r²SCAN+rVV10 on rev-vdW-DF2 geometries run on clean tungsten (110) surface, ordered monolayer of the thiol C11H24S (R-SH → RS* + ½ H2, R = undecyl) (remark: not checked against measurements; a small difference, which magnifies errors) finished: incremental reaction energy per added molecule (3.54 → 4.04 nm⁻², negative if exothermic) = -2.8 eV, incremental reaction energy per added molecule (4.04 → 4.72 nm⁻², negative if exothermic) = -3.4 eV